Ga5AlSb6 (#156), V_Sb[0] (site 5 of 6), supercell of 36 atoms | r²SCAN | mean outward shift of the defect site's first shell of neighbours: -0.506 Å | largest shift of a host atom: 0.794 Å
copper(I) iodide (#129), two-dimensional crystal, 5 monolayers | PET-MAD-S 1.6+D3(BJ) (machine-learned potential) | cleavage energy: 0.35 J/m2
orthorhombic perovskite lanthanum scandate, Bi_La, 1 of 8 replaced | r2SCAN+rVV10+SOC (remark: doubtful: it includes the strain energy of another functional's geometry) | substitution energy: 6.99 eV
Ti3CrFe4S8 (#164) | PBE | volume: 14.5 Å³/atom
Si3H, two-dimensional crystal, H → F in the outermost H layer | HSE06 | ionization energy: 7.15 eV
cubic SrTiO3 (Pm-3m), neutral Ti-on-Sr antisite, 40-atom cell | PBE | net spin moment of the cell: 1.998 μB | largest spin moment on one atom: 1.577 μB
TiMoN2 (P3m1) | PBE | density of states within about 0.4 eV of the Fermi level: 0.491 states/eV per atom
InBAl2Sb3P (#38) | LDA (remark: doubtful: it includes the strain energy of another functional's geometry) | energy of mixing from InBAl2Sb4 and InBAl2P4 in the Pmm2 structure: 39.70 meV/atom
Mo2S3Se (Pm), sheet, 4 layers | LDA (remark: doubtful) | electron affinity: 5.82 eV
W4Mo2Ir3Ag3 (#6), Ag_Ir[0] (next to 2 Ag, 2 Ir, 4 Mo and 4 W), supercell of 24 atoms | vdW-DF | density of states within about 0.4 eV of the Fermi level: 0.665 states/eV per atom
Si3C2Ge (#156), (11-20) surface, slab thickness = 6.5 Å | PBEsol | density of states within about 0.2 eV of the Fermi level: 0.173 states/eV per atom
HfTi2NbO8 (#21) | PBE | volume: 12.8 Å³/atom